Calculated properties

Compound & Symmetry & Case & Functional & Remark & Result \\
\hline
tetragonal EuMg2H6 & P4/mmm, No. 123 & neutral H vacancy (14-fold site), simulation box of 36 atoms & PBEsol & - & mean outward shift of the defect site's first shell of neighbours -0.017 Å; largest shift of a host atom 0.059 Å \\
triclinic CoIr3Sb4P4 & P1, No. 1 & - & PET-OMat-S+D3(BJ) (machine-learned potential) & - & energy of formation -0.5 eV/atom \\
hexagonal SrNb6Sn6 & P6/mmm, No. 191 & neutral Sr-on-Sn antisite (site 3 of 3), simulation box of 26 atoms & rSCAN & - & density of states within about 0.4 eV of the Fermi level 0.536 states/eV per atom \\
tetragonal Hf3Zr2CN4(1 1 0) slab & I4/mmm, No. 139 & t_film = 9.1 Å & HSE06 & doubtful: it includes the strain energy of another functional's geometry & surface energy 1.6 J/m2 \\
Ti5Co7 & P-3m1 & (10-10) surface, 8.2 Å film & PBEsol & - & density of states within about 0.2 eV of the Fermi level 1.470 states/eV per atom; spin polarisation near the Fermi level -3.88 %; largest spin moment on one atom 0.568 μB \\
Ga2AsSb & P1 & Sn substituting for Ga (site 4 of 4), 1 in 16 & r2SCAN & doubtful & substitution energy 1.3 eV \\
rhombohedral BaPdAg2 & R-3m, No. 166 & - & PBEsol & - & volume 25 Å³/atom \\
monoclinic Ir2Co5(0 0 1) slab & C2/m, No. 12 & t_film = 16.8 Å & PBEsol & doubtful: two programs disagree under PBEsol & density of states within about 0.2 eV of the Fermi level 1.723 states/eV per atom \\
monoclinic SrGeSe3(0 0 1) slab & C2/m, No. 12 & t_film = 14.1 Å & r2SCAN & - & surface energy 0.2 J/m2 \\
rhombohedral Ga5Al2P7 & R3m, No. 160 & neutral Ga vacancy (site 5 of 5), 42-atom cell, chemical potentials of the pure elements & optB88-vdW & doubtful: it includes the strain energy of another functional's geometry & defect formation energy 3.8 eV \\
tetragonal Ti2ZnSn & P4/mmm, No. 123 & neutral Sn vacancy, simulation box of 32 atoms & HSE06 & - & density of states within about 0.4 eV of the Fermi level 0.600 states/eV per atom \\
UPdCu4 & F-43m & neutral Pd vacancy, 24-atom cell & PBEsol & doubtful: the average over energy may be far from the value at the Fermi level itself, and can even change the other way & density of states within about 0.4 eV of the Fermi level 2.155 states/eV per atom \\
monoclinic Ge7Si5 & Pm, No. 6 & - & HSE06 & - & lattice constant a 6.821 Å; lattice constant b 3.944 Å; lattice constant c 9.652 Å \\
Ag2SbS3 & Imm2 & - & r2SCAN+SOC & - & energy of formation -0.2 eV/atom \\
monoclinic Nb5In2 & C2/m, No. 12 & - & optB88-vdW & - & density of states within about 0.2 eV of the Fermi level 0.910 states/eV per atom \\
rhombohedral V5Co8(10-11) slab & R-3m, No. 166 & t_film = 7.8 Å & r2SCAN & doubtful & surface energy 2.7 J/m2 \\
monoclinic Y5ScSiSe3S2 & Cm, No. 8 & - & N12 & - & calculated band gap 0.0 eV \\
rhombohedral La8As3NS3 & R-3m, No. 166 & - & PET-OMat-S (machine-learned potential) & - & energy of formation -1.6 eV/atom \\
triclinic InAl3AsSb3 & P1, No. 1 & Se-on-As substitution, substituted fraction x = 1/4 & r2SCAN & - & lattice constant a 4.383 Å; lattice constant b 7.509 Å; lattice constant c 7.542 Å; mean distance from the doped site to its 4 nearest neighbours 2.646 Å; change in volume per atom 0.905 % \\
ScNiSn & Pnma & (100) surface, 6.6 Å film & LDA & - & density of states within about 0.2 eV of the Fermi level 0.648 states/eV per atom \\
orthorhombic FeRuPd2Ni4B4 & Amm2, No. 38 & - & PBEsol+DMFT & - & calculated band gap 0.0 eV \\
orthorhombic MgCdSSe & Pmc21, No. 26 & P-on-S substitution, substituted fraction x = 1/8 & r2SCAN & - & calculated widest gap near the Fermi level 1.439 eV; calculated gap between filled and empty levels 0.591 eV \\
hexagonal Zr3N2S & P63/mmc, No. 194 & - & r2SCAN+SOC & - & density of states within about 0.4 eV of the Fermi level 0.282 states/eV per atom \\
monoclinic Rb2TeBrCl3I2 & Cm, No. 8 & - & LAK & doubtful: it includes the strain energy of another functional's geometry & energy of formation -1.3 eV/atom \\